First-principles data

Compound	Space group	Case	Functional	Result
ordered In0.5Ga0.5AlO3	R3, no. 146	uniaxial strain ∥ [11-20]: +3%	GGA-PBEsol	average electron effective mass 0.30 mₑ
AlB3N4	P-6m2, no. 187	under an applied pressure of 0.5 GPa	GW (G₀W₀@PBE)	computed bandgap 4.07 eV
Si3C5	P-43m, no. 215	-	GW (G₀W₀@PBEsol)	computed bandgap 2.17 eV
ThCN	C2/m	+1% biaxial strain in the (100) plane	HSE	computed bandgap 2.83 eV